Simulation summary

Q: What does r2SCAN+rVV10 give for the reaction Y(CH3)* + F* + CH4(g) → Y(CH3)2* + HF(g) at a top Y atom (originally bonded to 8 F) on YF3(010) surface (cell area 1.66 nm²) (remark: not checked against measurements)?
A: The ligand uptake energy (negative = exothermic) is 3.02 eV.

Task: estimate the transition-state theory on r2SCAN+rVV10 (no better than guessing on published processes) result for the initial uptake of bis(2,4-dimethylpentadienyl)ruthenium with no inhibitor on Mo native oxide (a-MoO3 model, OH density 4.1 nm⁻²) versus a-SiO2 (OH density 4.1 nm⁻²) (precursor partial pressure 10 Pa) (remark: this method missed its lab check on sticking probabilities; first steps on ideal surfaces, not a film's selectivity; one patch of a glass that a learned potential made; the limits are for a further step that takes 1 s or no time; the slab has a lower form; this approach missed its lab check on selectivity; uptake on SiO2 is rough; uptake on oxidised Mo is rough).
Answer: lower bound on log10 of the oxidized Mo:SiO2 uptake-rate ratio at 150 °C -0.1 and log10 of the oxidized-Mo/SiO2 uptake rate ratio, upper limit, at 150 °C 9.6

Q: What does r2SCAN on HSE06 geometries give for a Mn substitutional on Zn (MnZn) in ZnO (charge +2, spin 3/2, about Cs symmetry, nucleus: Zn with 4 O at 1.93 to 2.15 Å, 3.27 Å from the atom with the most spin)?
A: The ⁶⁷Zn electric quadrupole coupling e²qQ/h is 30.7 MHz and the net unpaired spin inside the atomic Voronoi polyhedron is 0.002 electrons.

Task: estimate the HSE result for Bi-for-N substitution in a suspended h-BN monolayer (remark: depends on the cell's size; not checked against measurements).
Answer: formation energy when neutral (from solid Bi and N2 gas) 7.00 eV